Computed values

| Crystal | Symmetry | Theory | Bulk modulus B [GPa] |
|---|---|---|---|
| intermetallic ZrPt₆Sn | Fm3̄m | r2SCAN | 231 |